compound; symmetry; method; largest atomic spin magnetic moment [μB]; maximum absolute site-resolved orbital moment m_orb [μB]
CoSiO3; Pmma, No. 51; PBEsol+SOC; 2.577; 0.264